harmonic transition-state theory on optB88-vdW//rev-vdW-DF2 predicts that the surface reaction SiCl4(a) → SiCl3(a) + Cl(a) on the Si termination of tetragonal WSi2(112) in the presence of 4.8 preadsorbed Cl atoms per nm² (slab area 1.24 × 10⁻¹⁴ cm² per cell) (remark: the same calculation in rev-vdW-DF2 missed its lab check on clean surfaces' barriers; the barrier may be too high, as the path starts above the reactants' lowest state; the surface itself rearranges; the layer rearranges into a higher form than its reference, and a lower one may exist) has a base-10 logarithm of the forward reaction rate constant in s⁻¹ at 200 °C of -5.0, a base-10 logarithm of the forward reaction rate constant in s⁻¹ at 300 °C of -2.0, a base-10 logarithm of the forward reaction rate constant in s⁻¹ at 400 °C of 0.1 and a log10 of the probability of reaction per impinging gas molecule at 300 °C, provided the layer does not block it of -14.9.
harmonic transition-state theory on optB88-vdW//rev-vdW-DF2 gives the reaction CCHCHCHCO* → CHCHCHC* + CO* on Ir(100) (remark: the same calculation in rev-vdW-DF2 missed its lab check on barriers) a base-10 logarithm of the forward reaction rate constant in s⁻¹ at 200 °C of 10.2, a base-10 logarithm of the forward reaction rate constant in s⁻¹ at 300 °C of 10.7, a base-10 logarithm of the forward reaction rate constant in s⁻¹ at 400 °C of 11.1 and a log10 of the reverse rate coefficient in s⁻¹ per surface site at 300 °C, for unit coverages of the reacting species of 0.9.
harmonic transition-state theory on RPBE//rev-vdW-DF2 gives the reaction Ni(iPr-amd)2* + H* → Ni(iPr-amd)* + HiPr-amd* on Al-terminated NiAl(100) (HiPr-amd: N,N'-diisopropylacetamidine, iPr-amd: N,N'-diisopropylacetamidinate) (remark: an adsorbed state has a lower form, perhaps behind a barrier; the path may rise further; a lower minimum lies just before the saddle; only an estimate, as no saddle converged) a base-10 logarithm of the per-site forward rate constant in s⁻¹ at 200 °C and unit coverages of -1.0, a base-10 logarithm of the per-site forward rate constant in s⁻¹ at 300 °C and unit coverages of 1.0 and a base-10 logarithm of the per-site forward rate constant in s⁻¹ at 400 °C and unit coverages of 2.4.
harmonic transition-state theory on r2SCAN+rVV10//rev-vdW-DF2 gives the step NH3* → NH2* + H* on COD-precovered Ru(0001) (1.3 COD/nm²) (1.59 nm² cell, cod: 1,5-cyclooctadiene) (remark: the same calculation in rev-vdW-DF2 missed its lab check on clean surfaces' barriers) a base-10 logarithm of the forward reaction rate constant in s⁻¹ at 200 °C of 1.4, a base-10 logarithm of the forward reaction rate constant in s⁻¹ at 300 °C of 3.4, a base-10 logarithm of the forward reaction rate constant in s⁻¹ at 400 °C of 4.8 and a log10 of the reverse rate coefficient in s⁻¹ per surface site at 300 °C, for unit coverages of the reacting species of 0.5.
harmonic transition-state theory on r2SCAN+rVV10//rev-vdW-DF2 gives the reaction SiBr2I2* → SiBrI2* + Br* on Si-terminated HfSi(210) (axes b < c < a) (remark: the same calculation in rev-vdW-DF2 missed its lab check on barriers; an adsorbate has partly split; it probably has a faster way to split) a base-10 logarithm of the forward reaction rate constant in s⁻¹ at 200 °C of 10.2, a base-10 logarithm of the forward reaction rate constant in s⁻¹ at 300 °C of 10.6 and a base-10 logarithm of the forward reaction rate constant in s⁻¹ at 400 °C of 10.8.
harmonic transition-state theory on RPBE//rev-vdW-DF2 gives the decomposition of Al(CH3)3F* to Al(CH3)3* + F* over aluminum-terminated Al3Ta(110) with preadsorbed carbon (8.6 atoms/nm²) (slab area 1.4 × 10⁻¹⁴ cm² per cell) (remark: the surface itself rearranges; the layer rearranges into a lower form than its reference; the layer has a lower arrangement that the search missed; counts from the reactant's rearranged layer; may include a further rebuilding of the surface; further bonds break past the saddle) a base-10 logarithm of the forward reaction rate constant in s⁻¹ at 200 °C of 5.1, a base-10 logarithm of the forward reaction rate constant in s⁻¹ at 300 °C of 6.7 and a base-10 logarithm of the forward reaction rate constant in s⁻¹ at 400 °C of 7.9.
harmonic transition-state theory on RPBE//rev-vdW-DF2 gives the H-elimination step cyclo[CH2CH2CH2CH2CH2]* → cyclo[CH2CH2CH2CH2CH]* + H* on a RuAl(110) slab with Al/Ru termination (remark: the reactant is unbound in this method, so this means little) a base-10 logarithm of the forward reaction rate constant in s⁻¹ at 200 °C of 4.4, a base-10 logarithm of the forward reaction rate constant in s⁻¹ at 300 °C of 5.8 and a base-10 logarithm of the forward reaction rate constant in s⁻¹ at 400 °C of 6.9.
harmonic transition-state theory on optB88-vdW//rev-vdW-DF2 predicts that the reaction Cu(Cp)* → Cu* + (Cp)* on Cu(111) (remark: the same calculation in rev-vdW-DF2 missed its lab check on barriers) has a base-10 logarithm of the forward reaction rate constant in s⁻¹ at 200 °C of 7.3, a base-10 logarithm of the forward reaction rate constant in s⁻¹ at 300 °C of 8.2, a base-10 logarithm of the forward reaction rate constant in s⁻¹ at 400 °C of 8.8 and a log10 of the reverse rate coefficient in s⁻¹ per surface site at 300 °C, for unit coverages of the reacting species of 9.8.
harmonic transition-state theory on RPBE//rev-vdW-DF2 predicts that Al(CH3)3Cl(ads) → Al(CH3)3(ads) + Cl(ads) on Al/Cu-terminated θ-CuAl2(101) (remark: only an estimate, as no saddle converged) has a base-10 logarithm of the forward reaction rate constant in s⁻¹ at 200 °C of 12.5, a base-10 logarithm of the forward reaction rate constant in s⁻¹ at 300 °C of 12.7, a base-10 logarithm of the forward reaction rate constant in s⁻¹ at 400 °C of 12.8 and a log10 of the reverse rate coefficient in s⁻¹ per surface site at 300 °C, for unit coverages of the reacting species of 11.9.
harmonic transition-state theory on optB88-vdW//rev-vdW-DF2 predicts that the reaction Mo(Cp)* + H* → Mo* + CpH* on Si-terminated Mo5Si3(110) (remark: the same calculation in rev-vdW-DF2 missed its lab check on barriers) has a base-10 logarithm of the per-site forward rate constant in s⁻¹ at 200 °C and unit coverages of -26.4, a base-10 logarithm of the per-site forward rate constant in s⁻¹ at 300 °C and unit coverages of -19.6, a base-10 logarithm of the per-site forward rate constant in s⁻¹ at 400 °C and unit coverages of -14.7 and a log10 of the reverse rate coefficient in s⁻¹ per surface site at 300 °C, for unit coverages of the reacting species of 1.8.
harmonic transition-state theory on rev-vdW-DF2 gives the reaction AlCpCl2* → AlCpCl* + Cl* on Al-terminated Ni2Al3(10-11) (remark: this method missed its lab check on barriers) a base-10 logarithm of the forward reaction rate constant in s⁻¹ at 200 °C of 8.2, a base-10 logarithm of the forward reaction rate constant in s⁻¹ at 300 °C of 8.7, a base-10 logarithm of the forward reaction rate constant in s⁻¹ at 400 °C of 9.1, a log10 of the reverse rate coefficient in s⁻¹ per surface site at 300 °C, for unit coverages of the reacting species of 8.6 and a base-10 logarithm of the reactive sticking coefficient at 300 °C of 0.0.
harmonic transition-state theory on optB88-vdW//rev-vdW-DF2 gives the reaction HCl* + O* → OH* + Cl* on Ni(111) (remark: the same calculation in rev-vdW-DF2 missed its lab check on barriers; the path may rise further; only an estimate, as no saddle converged) a base-10 logarithm of the per-site forward rate constant in s⁻¹ at 200 °C and unit coverages of 11.8, a base-10 logarithm of the per-site forward rate constant in s⁻¹ at 300 °C and unit coverages of 11.7, a base-10 logarithm of the per-site forward rate constant in s⁻¹ at 400 °C and unit coverages of 11.6 and a log10 of the reverse rate coefficient in s⁻¹ per surface site at 300 °C, for unit coverages of the reacting species of 1.8.